Computed values

Calculations on substitutional Pb on the Ti site (3-fold site) in epsilon-TiO (sublattice concentration 1/18) with r²SCAN+SOC yield a mean density of states in a window of roughly ±0.4 eV centred on EF of 0.209 states/eV per atom. Calculations on Fe5Co2Pt2Ni (P4mm) with r²SCAN yield a formation energy of -0.2 eV/atom. With SCAN, we obtain for ScGeBiTe₄ (No. 160) a calculated minimum direct band gap of 0.822 eV. With r²SCAN+rVV10, we obtain for a neutral Mo monovacancy (site 2 of 2) in Mo₂VSnS₈ (No. 156) (36-atom supercell) an average outward relaxation of the first-neighbor shell around the defect of 0.061 Å and a largest host-atom relaxation distance of 0.332 Å. With HSE, we obtain for Ge3N4 (P31c) (remark: doubtful: it includes the strain energy of another functional's geometry) a formation energy of -0.2 eV/atom. Experimentally, Ge3N4 (phase not stated) has a formation enthalpy of -15.7 kcal/mol (298 K). Calculations on TiRu₅Si₄ (No. 123) with HSE yield a mean density of states in a window of roughly ±0.2 eV centred on EF of 0.161 states/eV per atom. With GGA-PBEsol, we obtain for substitutional In on the Ag site in MgLaAg₂ (No. 194) (sublattice concentration 1/16) a mean density of states in a window of roughly ±0.4 eV centred on EF of 0.689 states/eV per atom. With GGA-PBEsol, we obtain for Mg₅Pd (No. 123) a mean density of states in a window of roughly ±0.4 eV centred on EF of 0.374 states/eV per atom. Calculations on SmOF (No. 62) with MACE-MPA-0+D3(BJ) (machine-learned potential) yield an atomic volume of 13 Å3/atom. With r²SCAN, we obtain for the (110) surface of Pb4GeTe5 (I4) (7.1 Å film) a calculated band gap of 1.4 eV. With GGA-PBEsol, we obtain for Sr substituting for Ti in Ti3Al (P63/mmc) (1 in 18) a net spin magnetic moment per cell of 0.001 μB and a maximum atom-resolved spin moment of 0.000 μB. With r²SCAN, we obtain for substitutional Ge on the Sn site (8-fold site) in Sr₂AgSn₅ (No. 107) (sublattice concentration 1/20) a mean density of states in a window of roughly ±0.4 eV centred on EF of 0.374 states/eV per atom. Calculations on the (010) surface plane of Sc₆ZnSe₅ (No. 12) (5.7 Å thick) with GGA-PBEsol yield a surface energy of 1.0 J/m^2. Calculations on the (11-20) surface plane of GaAlSe₃ (No. 161) (12.9 Å thick) with r²SCAN (remark: doubtful: the cells may differ in a second way, such as a distortion that only some of them made, so their differences needn't come from the stated change) yield a calculated minimum direct band gap of 1.391 eV. Calculations on the (11-20) surface plane of RbLiSnCl₆ (No. 149) (6.5 Å thick) with PBEsol+D3(BJ) (remark: doubtful: it includes the strain energy of another functional's geometry) yield a surface energy of 0.3 J/m^2. Calculations on the (100) surface plane of La₂Zn₂In (No. 127) (10.8 Å thick) with r²SCAN yield a mean density of states in a window of roughly ±0.2 eV centred on EF of 0.809 states/eV per atom. With r²SCAN+D3(BJ)-ATM, we obtain for V₃SiC (No. 63) a mean density of states in a window of roughly ±0.4 eV centred on EF of 0.576 states/eV per atom. Calculations on a neutral Cu monovacancy in NbCuAl₂ (No. 123) (32-atom cell, chemical potentials of the pure elements) with PET-OMAD-S (machine-learned potential) yield a formation enthalpy of 1.5 eV. Calculations on a neutral Si monovacancy (site 4 of 6) in Si₁₁C (No. 115) (Si-rich limit, 48-atom supercell) with HSE (remark: doubtful: it includes the strain energy of another functional's geometry) yield a formation enthalpy of 3.6 eV. With HSE, we obtain for the (001) surface plane of Ag₂CuIn₄ (No. 12) (10.8 Å thick) an E_vac − EF of 4.0 eV. With MS2, we obtain for substitutional Cl on the S site in Ge₆SSeTe₄ (No. 156) (sublattice concentration 1/4) (remark: doubtful: it includes the strain energy of another functional's geometry) an energy of substitution of 0.2 eV. Calculations on In2PAs (P3m1) with GGA-PBEsol yield a calculated E_gap (HOMO-LUMO) of 0.000 eV. With GGA-PBEsol, we obtain for Sc₇TaPt₂Pd₄Zn₂ (No. 8) (pair in the middle configuration) a mean density of states in a window of roughly ±0.4 eV centred on EF of 0.773 states/eV per atom. Calculations on Hf₄SnSe₉Te (No. 8) with r²SCAN+D3(BJ) yield a formation energy of -1.3 eV/atom.